DFT results

an optimally tuned hybrid with spin-orbit coupling gives Ca2Ga3Si3O12F (space group P21/m, monoclinic) a theoretical Eg of 7.4 eV.
r2SCAN meta-GGA gives BaThO3 (space group Pnma, orthorhombic) a bulk modulus K of 117 GPa.
r2SCAN meta-GGA gives CsIr3Te8 (space group P-1) a formation energy of -0.4 eV per atom.
phonons alone in PBEsol, with the spins held in order, at 300 K gives ScMnFe4 (space group F-43m, cubic) (remark: relaxed again to a volume 11% smaller than its try's) a resistivity due to electron-phonon scattering at room temperature of 17.97 μΩ cm and an electronic mean free path ℓ (300 K, phonon scattering only) of 6.5 nm.